DFT results

| crystal | space group | system | method | remark | result |
|---|---|---|---|---|---|
| RuSi | Pm-3m | Nb on Si's site | optB86b-vdW on r2SCAN geometries | not checked against measurements; may not be converged with the cell's size | solution energy of Nb relative to bulk Nb and bulk Si 1.03 eV |
| NiSi | Pnma | cadmium interstitial defect | PBEsol on r2SCAN geometries | not checked against measurements; it pushes an atom of Ni off its site | dissolution energy of Cd, referenced to bulk Cd 3.47 eV |
| glassy MgAl<sub>2</sub>O<sub>4</sub> | - | one He atom, most stable site in a single supercell, center 2.48 Å from the nearest unperturbed host atom, shortest guest–host distance d(He–O) = 2.54 Å | rev-vdW-DF2 on r2SCAN+rVV10 geometries | not checked against measurements; a learned potential made the glass | binding energy of the dissolved species in the host (free gas as zero, negative if bound) 0.22 eV |
| ScAl | Pm-3m | substitutional manganese on the scandium site, rich limits from the elemental reference phases or the onset of spontaneous vacancy formation, neglecting secondary compound phases | optB86b-vdW on r2SCAN geometries | not checked against measurements | heat of solution of bulk manganese at the Sc-rich limit 1.14 eV; heat of solution of bulk manganese at the Al-rich limit 0.19 eV |
| MoC | P-6m2 | substitutional hafnium on the molybdenum site, rich limits from the elemental reference phases or the onset of spontaneous vacancy formation, neglecting secondary compound phases | PBEsol on r2SCAN geometries | not checked against measurements | heat of solution of bulk hafnium at the Mo-rich limit 0.66 eV; heat of solution of bulk hafnium at the C-rich limit 0.21 eV |
| interstitial Rh in amorphous GeSe<sub>2</sub> | - | net charge 0, mean of per-cell minimum-energy sites | HSE06 on r2SCAN geometries | not checked against measurements; a learned potential made the glass; the guest binds to a flaw of the glass in some cells; an electronic state is unsure | dissolution energy with respect to a free Rh atom -5.51 eV |
| interstitial Hf in amorphous W<sub>4</sub>N | - | initially placed in the largest voids and relaxed, averaged over sites | r²SCAN | not checked against measurements; a learned potential made the glass; the glass settled further at some sites | heat of solution relative to bulk Hf -0.14 eV |
| interstitial Mo in amorphous Zr<sub>2</sub>Al<sub>2</sub>O<sub>7</sub> | - | defect charge +4, E<sub>F</sub> at mid-gap, mean over cells (lowest-energy site in each) | PBEsol on r2SCAN geometries | not checked against measurements; a learned potential made the glass | heat of solution relative to bulk Mo 1.03 eV |